At the LAK on r²SCAN geometries level, an H atom (neighbours Ga at 1.58 Å (which has 3 O); nearest O at 2.70 and 2.71 Å) at an O vacancy holding one H (charge 0; as H on metal; the missing O was bonded to 2 Ga and 1 Zn; nearest metals Ga at 1.7 Å, Ga at 2.0 Å, Zn at 2.1 Å, Zn at 2.5 Å and Zn at 3.4 Å) in amorphous gallium zinc oxide with an atomic Ga:Zn ratio of 1:2 (remark: a learned potential made the glass; this form is never the stable one in HSE06) shows an integrated s spin density within the atom's PAW sphere of 0.018 electrons.